Computed values

monoclinic InGaAl4N3P3 (Cm) (ε_[100] = -3%, uniaxial) was studied in hybrid DFT (HSE06), where its calculated band gap equals 1.30 eV.
Within revPBE0, tetragonal Ga2AlNP2 (I-4m2) (ε_[001] = +3%, uniaxial) is found to have a calculated band gap of 2.01 eV.
Within hybrid DFT (HSE06), tetragonal strontium cobalt oxide (Sr3Co2O6) (I4/mmm) is found to have a calculated band gap of 0.00 eV.
orthorhombic magnesium niobium nitride (Mg2NbN3) (Cmcm) was studied in hybrid DFT (HSE06), where its calculated band gap equals 2.61 eV.
Within DFT (r2SCAN), monoclinic Sc6Bi2PS3 (C2/m) is found to have a calculated band gap of 0.00 eV.
tetragonal beryllium sulfide (BeS) (P4_2/mnm) (uniaxial strain ∥ [001]: +1%, transverse dimensions constant) was studied in DFT (LDA), where its calculated band gap equals 3.03 eV. Experimentally, unstrained BeS (F-43m) has a band gap of 5.5 eV.
V3Ga (Pm-3n) (on the lattice of Nb3Ga) was studied in HISS, where its calculated band gap equals 0.00 eV. Measurements on unstrained V3Ga (β, Cr3Si type, Pm-3n) find a band gap of 0 eV (a metal, no gap).
RhPdZnAl (P4mm) (at 6 GPa) was studied in DFT (LDA), where its calculated band gap equals 0.00 eV.